Calculated properties

| Compound | Symmetry | Functional | Result |
|---|---|---|---|
| orthorhombic Ta3HfSe3O5 | Pmm2, #25 | PBEsol | mean distance from Se to its 3 nearest neighbours 2.581 Å |
| Bi4Sb4S6TeSe5 | Pm | PBE+D3(BJ) | mean distance from Se to its 3 nearest neighbours 2.933 Å; mean distance from Te to its 3 nearest neighbours 3.077 Å |
| orthorhombic TiZrSe3S | Amm2, #38 | PBEsol | mean distance from Se to its 3 nearest neighbours 2.591 Å |
| FeTeSe | Pmn21 | r²SCAN | mean distance from Se to its 3 nearest neighbours 2.441 Å |
| SnGeSe2S2 | P2/m | PBE+D3(BJ) | mean distance from Se to its 3 nearest neighbours 2.609 Å; mean distance from S to its 3 nearest neighbours 2.540 Å |
| Ge4Se3S | Pm | rev-vdW-DF2 | mean distance from Se to its 3 nearest neighbours 2.598 Å; mean distance from S to its 3 nearest neighbours 2.483 Å |
| monoclinic W2NbTaSe3S5 | Pm, #6 | r²SCAN+D3(BJ) | mean distance from Se to its 3 nearest neighbours 2.560 Å; mean distance from S to its 3 nearest neighbours 2.437 Å |
| monoclinic W3NbSe2S6 | Pm, #6 | r²SCAN+D3(BJ) | mean distance from Se to its 3 nearest neighbours 2.628 Å; mean distance from S to its 3 nearest neighbours 2.431 Å |